When the etch step (*Si)2(*SiBr)SiBr + HF(g) → (*Si)2(*SiBr)SiF + HBr(g) (HF replacing Br) on Br-terminated Si(100)-(2×1) (one Br per dimer atom) (supercell cross-section 1.18 nm²) is calculated with r2SCAN+rVV10, the length of the newly formed Si–F bond in the product is 1.60 Å.